DFT results

1. (010) GaAl₂P₂As surface in Imm2, #44, 9.8 Å film: r2SCAN+D3(BJ) calculated electronic band gap 1.16 eV
2. ScAsSe₂Te in R3m, #160: LDA (remark: doubtful: the gap is so narrow that the bands may be inverted) me* 0.60 m_e